Simulation summary

formula; symmetry; functional; remark; result; experimental value
B2 LuZn; Pm-3m; r²SCAN; -; a-axis lattice constant 3.460 Å; a = 3.491 Å (CsCl type, 298 K)
conversion of Al(N(CH3)2)2 and TiI4 into Al(N(CH3)2)2I and TiI3 (all adsorbed) on the aluminum-terminated (110) face of Al3Ti; -; harmonic transition-state theory on rev-vdW-DF2; "this method missed its lab check on barriers; the saddle is only one stage's, and another may be higher; DFT didn't follow the whole path"; "200 °C forward rate constant per site at unit coverages, log10(k/s⁻¹) 10.0; 300 °C forward rate constant per site at unit coverages, log10(k/s⁻¹) 10.3; 400 °C forward rate constant per site at unit coverages, log10(k/s⁻¹) 10.5; log10 kb (s⁻¹ per site, unit coverages) at 300 °C 8.6"; -